| Compound | Symmetry | System | Theory | Remark | Result |
|---|---|---|---|---|---|
| Na2MnTeO6 | R3 | V substituting for Mn, 1 in 4 | r2SCAN+rVV10 | - | substitution energy -1.7 eV |
| Mg6Ag2Ga | P-3m1 | Va_Mg× center (next to 4 Ag and 10 Mg), 36-atom supercell, referenced to the pure elements | DFT (r2SCAN) | doubtful | formation energy 0.2 eV |
| Rb3BiF6 | R3 | Va_Rb× center (site 2 of 3), 30-atom supercell, referenced to the pure elements | DFT (r2SCAN) | - | formation energy 5.0 eV |
| ordered HfSSe0.25Te0.75 | P3m1 | - | r2SCAN+SOC | - | density of states within about 0.4 eV of the Fermi level 0.226 states/eV per atom |
| ScZr2Co | Pnma | - | hybrid DFT (HSE06) | - | density of states within about 0.4 eV of the Fermi level 0.780 states/eV per atom |
| MnCr2O8 | P-3 | freestanding sheet, 2-layer | r2SCAN+rVV10 | - | ionization energy 9.0 eV |
| PtPd5 | C2/m | - | PET-MAD-S 1.6 (machine-learned potential) | - | volume 15 Å³ per atom |
| Co2NiPt3Si6 | Pm | - | PET-OMat-S (machine-learned potential) | - | formation energy -0.5 eV per atom |